Q: What does mBEEF give for orthorhombic Ti2ZrSc6Mg6 [No. 69] (remark: doubtful: it includes the strain energy of another functional's geometry)?
A: The energy of mixing from Mg2Sc2Zr and Mg2Sc2Ti in the I4/mmm structure is 3.733 meV/atom.